When VGaAl2 (I4/mmm) is calculated with r²SCAN, the energy of the highest-frequency phonon mode is 54 meV.
When YAl2Ge2 (P-3m1) is calculated with r²SCAN, the energy of the highest-frequency phonon mode is 40 meV.
We ran r²SCAN on MgZrBi (P4/nmm) and found that its energy of the highest-frequency phonon mode is 31 meV.
When Sc6Ru5Si (Cmmm) is calculated with r²SCAN, the energy of the highest-frequency phonon mode is 43 meV.
We ran PBEsol + spin-orbit coupling on alpha-Ta5Si3 (I4/mcm) and found that its energy of the highest-frequency phonon mode is 52 meV.
When HfTiB4 (P6/mmm) is calculated with r²SCAN, the energy of the highest-frequency phonon mode is 110 meV.
When Pd3In7 (Im-3m) is calculated with r²SCAN, the energy of the highest-frequency phonon mode is 25 meV.
When SmB2C2 (P4/mbm) is calculated with r²SCAN, the energy of the highest-frequency phonon mode is 160 meV.
We ran PBEsol + spin-orbit coupling on Hf6Al2N (Fm-3m) and found that its energy of the highest-frequency phonon mode is 65 meV.
We ran r²SCAN on scandium monosulphide (P63/mmc) and found that its energy of the highest-frequency phonon mode is 46 meV.
We ran PBEsol on HSE06 bands + spin-orbit coupling on holes in AgCd2InS4 (I-42m) and found that its energy of the highest-frequency phonon mode is 41 meV.
We ran PBEsol + spin-orbit coupling on SrIrP (P213) and found that its energy of the highest-frequency phonon mode is 52 meV.
When holes in chalcopyrite cadmium germanium diphosphide (I-42d) is calculated with PBEsol on HSE06 bands + spin-orbit coupling, the energy of the highest-frequency phonon mode is 48 meV.
We ran r²SCAN on Nb3AsTe3 (P63/m) and found that its energy of the highest-frequency phonon mode is 32 meV.
We ran PBEsol + spin-orbit coupling on BaIr2B2 (I4/mmm) and found that its energy of the highest-frequency phonon mode is 84 meV.
When Cu3SbSe4 (I-42m) is calculated with PBEsol + spin-orbit coupling, the energy of the highest-frequency phonon mode is 27 meV.
We ran PBEsol + spin-orbit coupling on La5BiTe4 (I4/mmm) and found that its energy of the highest-frequency phonon mode is 19 meV.
When NdIrGe (Pnma) is calculated with r²SCAN, the energy of the highest-frequency phonon mode is 26 meV.
When YbNiIn2 (Cmcm) is calculated with PBEsol + spin-orbit coupling, the energy of the highest-frequency phonon mode is 24 meV.
When Ta5Se2 (I4/mmm) is calculated with r²SCAN, the energy of the highest-frequency phonon mode is 26 meV.
When LaRh2Ge2 (I4/mmm) is calculated with r²SCAN, the energy of the highest-frequency phonon mode is 31 meV.
We ran r²SCAN on V4Al3 (I4/mmm) and found that its energy of the highest-frequency phonon mode is 48 meV.
We ran PBEsol + spin-orbit coupling on C40 HfSn2 and found that its energy of the highest-frequency phonon mode is 24 meV.
When CaAuIn2 (Cmcm) is calculated with PBEsol + spin-orbit coupling, the energy of the highest-frequency phonon mode is 23 meV.